According to r2SCAN on HSE06 geometries, tantalum at the zirconium position complexed with chlorine at the oxygen position in monoclinic ZrO$_{2}$ (No. 14) (charge +1, spin 1/2, on the O site with 3 Zr at a mean 2.09 Å, about C1 symmetry, nucleus: Zr with 7 O at 2.05 to 2.26 Å, 3.49 Å from the atom with the most spin) (remark: hardly checked against measurements for such a metal; the isotropic part lacks core polarization; in a test radical the isotropic part was over 25% off the all-electron value) has a b(⁹¹Zr) (axial hf coupling, A∥ = a + 2b) of 0.57 MHz.